DFT results

r2SCAN run on MnFeAs2 [C2/m, no. 12], (201) slab finished: surface energy σ = 0.7 J/m^2
r2SCAN+rVV10 run on CsTlBr3 [Fm-3m], (210) surface finished: surface energy σ = 0.2 J/m^2
r2SCAN+rVV10 run on LiLuMg18Se16S4 [P3m1], (0001) surface finished: surface energy σ = 0.3 J/m^2
r2SCAN run on Sr3Ca3HfSn5O18 [P21/m], (011) surface finished: surface energy σ = 1.0 J/m^2
r2SCAN run on PbBrCl [Pnma, no. 62], (100) slab finished: surface energy σ = 0.2 J/m^2
r2SCAN run on Na2AgAl4Ge2 [I4/mmm, no. 139], (001) slab finished: surface energy σ = 0.3 J/m^2
r2SCAN+rVV10 run on YPSe4 [P-1, no. 2], (01-1) slab finished: surface energy σ = 0.2 J/m^2
r2SCAN run on Ce3Be3Al2O12 [Ia-3d, no. 230], (110) slab (remark: may be polar) finished: surface energy σ = 1.4 J/m^2
r2SCAN run on CoAlO3 [R-3, no. 148], (01-12) slab, non-spin-polarized finished: surface energy σ = 1.9 J/m^2
r2SCAN run on Cu9Zn5 [R-3m, no. 166], (01-18) slab finished: surface energy σ = 1.3 J/m^2
r2SCAN run on La9BiP6S2 [P2/m, no. 10], (102) slab finished: surface energy σ = 0.8 J/m^2
r2SCAN run on LaWB4 [P6/mmm, no. 191], (11-22) slab finished: surface energy σ = 1.3 J/m^2
r2SCAN run on Mg5Tl2Ga [I4/mcm, no. 140], (112) slab finished: surface energy σ = 0.6 J/m^2
r2SCAN run on Zr5N4 [Cmmm, no. 65], (110) slab finished: surface energy σ = 1.8 J/m^2
r2SCAN run on SmNiH3 [Cmcm, no. 63], (010) slab finished: surface energy σ = 0.8 J/m^2
r2SCAN+rVV10 run on Cd5P2I4 [P31m, no. 157], (10-10) slab (remark: perhaps lowered by a distortion) finished: surface energy σ = 0.3 J/m^2